LaCu3Ru4O12 (Im-3)
functional: r2SCAN
bulk modulus: 234 GPa

YZr2N3 (P-3m1, No. 164), spin-orbit: if heavy
functional: anisotropic Eliashberg theory in r²SCAN
superconducting temperature by anisotropic Eliashberg theory in r2SCAN, with any correction for spin-orbit coupling: 6.4 K

Cu3GaTe4 (101) surface (I-42m, No. 121)
functional: r²SCAN+rVV10
surface energy: 0.59 J/m²

Y3AlSe6 (110) surface (Cmc21, No. 36)
functional: r²SCAN+rVV10
ionization potential: 5.81 eV

Gd3YO6 (R-3)
functional: derived from displacements and Berry phases for the dielectric response (r²SCAN)
mean frequency of the polar vibrations: 293 cm⁻¹

Ti2CH (R-3m, No. 166)
functional: r2SCAN
volume: 9.9 Å³ per atom

lithium potassium sulphate (KLiSO4) (Pna21, No. 33)
functional: HSE06
calculated least direct gap: 7.35 eV

YCdTl (P-62m, No. 189), without spin polarization
functional: r2SCAN
formation energy: -0.42 eV per atom

Fe9Ga7O24 (P1, No. 1)
functional: r²SCAN+U
formation energy: -1.89 eV per atom

BaRuO4 (P21/c, No. 14)
functional: r2SCAN
shear modulus: 18 GPa
Young's modulus: 49 GPa

CaLaMnNbO6 (P21, No. 4)
functional: r²SCAN+U
formation energy: -3.20 eV per atom

ordered Na0.25Li0.75NH2 (I-4, No. 82)
functional: HSE06+D3
volume: 8.4 Å³ per atom

Li3Mn2Cl8 (C2/m)
functional: r²SCAN+U+rVV10
shear modulus: 13 GPa
Young's modulus: 33 GPa

SrRh6As4 (P-6m2, No. 187)
functional: r2SCAN
shear modulus: 67 GPa
Young's modulus: 178 GPa

ordered Mg0.125Zn0.875O (Cm, No. 8)
functional: HSE06
calculated band gap: 2.80 eV

Y2CuGe4O12 (P-1, No. 2)
functional: r²SCAN+U
density: 4.78 g/cm³
energy above competing phases: 19 meV/atom